First-principles data

We ran DFT-PBEsol on the W-Cr compound W<sub>4</sub>Cr<sub>5</sub> (I4/mmm) and found that its average DOS within approximately ±0.4 eV of the Fermi level is 0.756 states/eV per atom.
We ran MEAM (force field) on the Mg-Y compound Mg<sub>2</sub>Y (I4<sub>1</sub>/amd) (remark: without LO-TO splitting) and found that its top zone-centre optical mode is 208 cm^-1.
When a neutral Ta vacancy defect (VTa) (site 2 of 2) in tantalum niobium carbide TaNbC<sub>2</sub> (P-1) (32-atom supercell) is calculated with DFT-HSE06, the average DOS within approximately ±0.4 eV of the Fermi level is 0.257 states/eV per atom.
We ran MACE-MPA-0 (machine-learned potential) on a neutral Ca vacancy defect (VCa) in Ca<sub>2</sub>Mg<sub>5</sub>As<sub>3</sub>N<sub>2</sub> (I4/mmm) (24-atom cell, μ<sub>i</sub> = μ<sub>i</sub>(pure element)) and found that its ΔE<sub>f</sub> is 4.33 eV.